Calculated properties

VNa2KO4(100) slab (space group #121), 8.6 Å thin film | HSE03 | calculated band gap 4.59 eV
ScSe5 (space group #63), Te replacing Se (3-fold site), 1/30 substitution | optB88-vdW (remark: doubtful) | density of states within about 0.4 eV of the Fermi level 0.372 states/eV per atom
Ba2F5 (space group Ibam), S substituting for F (site 2 of 3), 1 in 20 | hybrid DFT (HSE06) (remark: doubtful: it includes the strain energy of another functional's geometry) | substitution energy -6.27 eV
Co6Zr2B (space group #225), neutral B-site vacancy, 36-site supercell | PBEsol+DMFT | largest lasting moment of a d shell in the paramagnet 0.381 μB | largest instantaneous moment of a d shell 1.470 μB